low-density amorphous InGaZnO₄ (5.24 g/cm³), O atom (bonded to 1 In and 2 Ga; 3.42 Å from the defect) at an O vacancy holding two H (charge 0; as two H on metals; the missing O was bonded to 2 Ga and 1 Zn; nearest metals Zn at 1.7 Å, Ga at 2.0 Å, Ga at 2.7 Å, Zn at 2.8 Å and Zn at 3.5 Å)
functional: LAK on r2SCAN geometries
remark: such values missed their lab check; a learned potential made the glass; includes a lasting rearrangement of the glass
¹⁷O C_Q: 5.37 MHz